Q: What does r²SCAN with HSE06's shift give for a-Sn–Mg–Ga–O (20.5 at.% Sn, 9.8 at.% Mg, 7.6 at.% Ga and 62.1 at.% O) (remark: a learned potential made the glass)?
A: The computed Tauc gap is 2.75 eV and the refractive index at 633 nm is 1.961.

Q: What does r²SCAN with HSE06's shift give for a-Si–Ti–Al–O (23.7 at.% Si, 7.1 at.% Ti, 3 at.% Al and 66.2 at.% O) (remark: a learned potential made the glass)?
A: The computed Tauc gap is 4.68 eV and the refractive index at 633 nm is 1.599.

Task: estimate the r²SCAN with HSE06's shift result for amorphous Ge30As6Te64 (remark: a learned potential made the glass; this method failed a lab check: Tauc gap, between like materials).
Answer: computed Tauc gap 0.630 eV

Q: What does r²SCAN with HSE06's shift give for amorphous Ta50Zr30Hf20 oxide (remark: a learned potential made the glass)?
A: The computed Tauc gap is 4.76 eV and the refractive index at 633 nm is 2.150.

Task: estimate the r²SCAN with HSE06's shift result for a-GeAsSbTe (atomic ratio Ge:As:Sb:Te = 10:22:10:58) (remark: a learned potential made the glass; this method failed a lab check: Tauc gap, between like materials).
Answer: computed Tauc gap 0.668 eV

Task: estimate the r²SCAN with HSE06's shift result for a-AsSeS (atomic ratio As:Se:S = 41:22:37) (remark: a learned potential made the glass; this method failed a lab check: Tauc gap, between like materials).
Answer: computed Tauc gap 1.85 eV

Task: estimate the r²SCAN with HSE06's shift result for a-La–Al–Zr–O–N (20.7 at.% La, 13.8 at.% Al, 6.1 at.% Zr, 49.8 at.% O and 9.5 at.% N) (remark: a learned potential made the glass).
Answer: computed Tauc gap 3.91 eV and refractive index at 633 nm 2.057

Q: What does r²SCAN with HSE06's shift give for a-Al–Hf–Si–O (16.2 at.% Al, 13.3 at.% Hf, 6.5 at.% Si and 64 at.% O) (remark: a learned potential made the glass)?
A: The computed Tauc gap is 5.89 eV and the refractive index at 633 nm is 1.818.

Q: What does r²SCAN with HSE06's shift give for a-La–Hf–Zr–O (18.2 at.% La, 12.4 at.% Hf, 5.8 at.% Zr and 63.6 at.% O) (remark: a learned potential made the glass)?
A: The computed Tauc gap is 5.24 eV and the refractive index at 633 nm is 2.080.

Task: estimate the r²SCAN with HSE06's shift result for a-GeTeSe (atomic ratio Ge:Te:Se = 15:78:7) (remark: a learned potential made the glass; this method failed a lab check: Tauc gap, between like materials).
Answer: computed Tauc gap 0.701 eV

Task: estimate the r²SCAN with HSE06's shift result for a-GeSiSbTe (atomic ratio Ge:Si:Sb:Te = 12:19:22:47) (remark: a learned potential made the glass; this method failed a lab check: Tauc gap, between like materials).
Answer: computed Tauc gap 0.664 eV

Q: What does r²SCAN with HSE06's shift give for a-In–Si–Sn–Al–O (14.1 at.% In, 9.4 at.% Si, 9.4 at.% Sn, 3.3 at.% Al and 63.8 at.% O) (remark: a learned potential made the glass)?
A: The computed Tauc gap is 3.00 eV and the refractive index at 633 nm is 1.887.

Task: estimate the r²SCAN with HSE06's shift result for amorphous Si72Na21Zr7 oxide (remark: a learned potential made the glass).
Answer: computed Tauc gap 6.15 eV and refractive index at 633 nm 1.541

Q: What does r²SCAN with HSE06's shift give for a-Si–Ba–Ge–O (29.9 at.% Si, 2 at.% Ba, 2 at.% Ge and 66 at.% O) (remark: a learned potential made the glass)?
A: The computed Tauc gap is 6.19 eV and the refractive index at 633 nm is 1.501.

Q: What does r²SCAN with HSE06's shift give for a-Zr–Sc–Y–O (21.7 at.% Zr, 10.3 at.% Sc, 3.6 at.% Y and 64.3 at.% O) (remark: a learned potential made the glass)?
A: The computed Tauc gap is 5.18 eV and the refractive index at 633 nm is 2.144.

Task: estimate the r²SCAN with HSE06's shift result for a-Al–Si–Ca–O–N (19.5 at.% Al, 14 at.% Si, 5.5 at.% Ca, 57.3 at.% O and 3.7 at.% N) (remark: a learned potential made the glass).
Answer: computed Tauc gap 5.86 eV and refractive index at 633 nm 1.648

Q: What does r²SCAN with HSE06's shift give for amorphous Zr54Hf27Al19 oxide (remark: a learned potential made the glass)?
A: The computed Tauc gap is 5.26 eV and the refractive index at 633 nm is 2.075.

Q: What does r²SCAN with HSE06's shift give for a-Sn–Ge–In–Zn–O (18.2 at.% Sn, 9.1 at.% Ge, 4.9 at.% In, 2.8 at.% Zn and 64.9 at.% O) (remark: a learned potential made the glass)?
A: The computed Tauc gap is 2.60 eV and the refractive index at 633 nm is 1.979.

Q: What does r²SCAN with HSE06's shift give for a-GeSiS (atomic ratio Ge:Si:S = 48:16:36) (remark: a learned potential made the glass; this method failed a lab check: Tauc gap, between like materials)?
A: The computed Tauc gap is 0.827 eV.

Task: estimate the r²SCAN with HSE06's shift result for a-Hf–Ta–Sc–Ti–O (21.1 at.% Hf, 6.3 at.% Ta, 4 at.% Sc, 1.6 at.% Ti and 67.1 at.% O) (remark: a learned potential made the glass).
Answer: computed Tauc gap 4.79 eV and refractive index at 633 nm 2.120

Task: estimate the r²SCAN with HSE06's shift result for a-In–W–Zn–O (26.5 at.% In, 6 at.% W, 4.9 at.% Zn and 62.6 at.% O) (remark: a learned potential made the glass).
Answer: computed Tauc gap 3.04 eV and refractive index at 633 nm 2.120

Task: estimate the r²SCAN with HSE06's shift result for a-B–Mg–O (26.5 at.% B, 16.9 at.% Mg and 56.6 at.% O) (remark: a learned potential made the glass).
Answer: computed Tauc gap 6.81 eV and refractive index at 633 nm 1.564

Q: What does r²SCAN with HSE06's shift give for a-Zr–Y–Al–O (27.6 at.% Zr, 4.5 at.% Y, 2.4 at.% Al and 65.5 at.% O) (remark: a learned potential made the glass)?
A: The computed Tauc gap is 5.10 eV and the refractive index at 633 nm is 2.142.

Q: What does r²SCAN with HSE06's shift give for a-Hf–Zr–Si–O (18.3 at.% Hf, 12 at.% Zr, 3 at.% Si and 66.7 at.% O) (remark: a learned potential made the glass)?
A: The computed Tauc gap is 5.38 eV and the refractive index at 633 nm is 2.092.